DFT results

Crystal; Symmetry; System; Functional; Mean lattice parameter ⟨a⟩ (host-cell basis) [Å]
molybdenum (Mo); Im3̄m, No. 229; ordered Se-for-Mo substitution (1 per 16 Mo sites), neutral Mo15Se cell of symmetry Pm-3m; DFT-PBEsol; 3.129